First-principles data

bare β-Si3N4(10-10), surface Si atom (bonded to 4 N; 0.6 Å below the adsorbate-free surface's top heavy atom; one of 3 alike) beside intact adsorbed HNMe2, coverage 0.76 per nm² / r²SCAN+rVV10 (remark: a bond of the surface opens) / shortest Si-N bond distance 1.68 Å / largest bond length d(Si–N) 2.08 Å